Computed values

Compound	Space group	Functional	Result
AgLi	I4₁/amd	optB88-vdW	DOS within ~0.2 eV of EF 0.327 states/eV per atom; Fermi velocity averaged over the Fermi surface 8.601 10⁵ m/s
RbO	P63/mmc	SCAN	volume per atom 20.4 Å³ per atom